{"compound": "clean (100) facet of TiN", "system": "ordered monolayer of the carboxylic acid C5H10O2 (R-COOH → RCOO* + ½ H2, R = butyl), surface density 3.74 molecules per nm², 1 in each cell", "method": "rev-vdW-DF2", "number of gauche bonds in the tails [per cell]": 0, "mean number of bonds to the surface [per molecule]": 2, "mean bond length from the molecule's O to the surface's Ti [Å]": 2.08}
{"compound": "TiCl4 adsorbed on fluorinated β-Ga2O3(010), with 2.9 terminal F and 8.7 bridging F per nm²", "system": "coverage 0.73 per nm², intact", "method": "rev-vdW-DF2//r2SCAN+rVV10", "remark": "not checked against measurements; the surface is metastable, as it has a lower form", "adsorption energy (negative if bound) [eV]": -1.15}